Computed values

* moissanite-6H (SiC), B(C) center: the study of a defect in DD-RSH-CAM (in r2SCAN's lattice) defect's donor level by DD-RSH-CAM, below the conduction-band bottom 2.74 eV, defect's acceptor level by DD-RSH-CAM, above the valence-band top 1.14 eV, defect's deepest level by DD-RSH-CAM, from the nearer band edge 1.14 eV